DFT results

formula	symmetry	method	remark	highest-frequency Γ mode without LO–TO splitting [cm⁻¹]
tetragonal RuNb	P4/mmm, No. 123	DFT-PBEsol	without LO-TO splitting	157